DFT-LDA gives Na replacing Y (Na_Y) in M-type YTaO₄ (on 1 of 4 sublattice sites) a total spin moment per cell of 1.992 μB and a largest on-site spin moment of 0.468 μB.
DFT-LDA predicts that a neutral Sb vacancy (V_Sb) (site 5 of 7) in In₂Al₆AsSb₇ (space group P3m1) (48-atom host supercell) (remark: doubtful) has a total spin moment per cell of 0.294 μB and a largest on-site spin moment of 0.070 μB.